La2Ti2O5Se2 (C2/m, monoclinic); r²SCAN; single-axis rms displacement u_rms (La, 298 K): 0.076 Å; single-axis rms displacement u_rms (Ti, 298 K): 0.076 Å; single-axis rms displacement u_rms (O, 298 K): 0.090 Å; single-axis rms displacement u_rms (Se, 298 K): 0.083 Å